Computed values

| Formula | Case | Functional | Remark | Result |
|---|---|---|---|---|
| InGaZnO4 in a low-density amorphous state at 5.53 g/cm³ | H atom (neighbours Zn at 1.78 Å (which has 4 O), In at 2.15 Å (6 O); nearest O at 2.10 and 2.46 Å) at interstitial H (charge 0; as H on metal; nearest metals Zn at 1.8 Å, In at 2.2 Å, In at 3.0 Å, Zn at 3.1 Å and Zn at 3.3 Å) | LAK on r2SCAN geometries | a learned potential made the glass; the structure isn't a minimum in HSE06; this form is never the stable one in HSE06 | isotropic part of the ¹H hyperfine tensor 833 MHz; ¹H HFCC (smallest-magnitude principal component) 828 MHz; ¹H hyperfine interaction along the principal axis of second-strongest coupling 833 MHz; ¹H hyperfine coupling tensor principal component (largest in magnitude) 838 MHz |
| a free-standing (010) film of 6 cation layers cut from monoclinic (P21/c) HfO2 | with 1 HCl taken up on each face per 26 Å² cell | one-shot HSE06 on r2SCAN+rVV10 orbitals and geometries | not checked against measurements; sensitive to the arrangement of H | ionization potential change ΔI compared with the bare slab (bulk valence band top to vacuum level, both faces averaged) 0.09 eV |
| indium zinc oxide (amorphous, 1 In per 5 Zn) | O atom (bonded to 4 Zn; 2.82 Å from the defect) at an O vacancy holding one H (charge +1; as H on metal; the missing O was bonded to 1 In and 3 Zn; nearest metals Zn at 1.9 Å, Zn at 2.0 Å, In at 2.4 Å, Zn at 2.8 Å and Zn at 3.1 Å) | HSE06 on r2SCAN geometries | such values missed their lab check; a learned potential made the glass | ¹⁷O quadrupolar coupling constant C_Q 1.69 MHz |
| 6-atom W cluster on β-Si3N4(10-10) with 4.5 NH2 and 4.5 NH per nm² | lowest-energy structure found, unreacted with the surface | r2SCAN+rVV10 | this method missed its lab check; may include a change of the surface itself; rests on an intact structure that is metastable against reacting with the surface | energy gain per atom on clustering of isolated adatoms (positive if clustering is favorable) 4.02 eV; detachment energy of one atom to an isolated adatom 5.12 eV |